W3Ta3B4 (Cm, no. 8), nitrogen dopant on a boron site (site 1 of 3), on 1 of 12 sublattice sites / PBEsol / substitution energy: 1.9 eV
Si6CGe5 (C222, no. 21), aluminum dopant on a silicon site (next to 1 C), on 1 of 12 sublattice sites / MACE-MPA-0 (machine-learned potential) / substitution energy: -0.3 eV